the gas-phase dissociation HfCl3(NH3)⁺ → HfCl2(NH3)⁺ + Cl was studied in ωB97M-V//ωB97X-D3(BJ) (remark: not checked against measurements), where its 0 K dissociation energy equals 5.30 eV. the gas-phase dissociation Si(nPr)Cl⁺ → SiCl + nPr⁺ (rearranged) was studied in ωB97M-V//ωB97X-D3(BJ) (remark: not checked against measurements), where its 0 K dissociation energy equals 1.93 eV. Within ωB97M-V//ωB97X-D3(BJ), the gas-phase dissociation AlBr3(NHMe2)⁻ → AlBr2(NHMe2) + Br⁻ (remark: not checked against measurements) is found to have a 0 K dissociation energy of 1.46 eV. Within ωB97M-V//ωB97X-D3(BJ), the fragmentation [NBr]⁺ → [N]⁺ + Br (gas phase) (remark: not checked against measurements) is found to have a 0 K dissociation energy of 6.16 eV.